Simulation summary

- YTi2Ir2 (No. 139), (112) slab: DFT (r2SCAN) workfunction 4.2 eV
- Zr2Co3Si5 (No. 72), (011) slab: DFT (r2SCAN) workfunction 4.4 eV
- AcIr3Ga2 (No. 191), (21-31) slab: DFT (r2SCAN) workfunction 4.0 eV
- Cu2ZrTe3 (No. 12), (40-1) slab: DFT-PBEsol workfunction 4.4 eV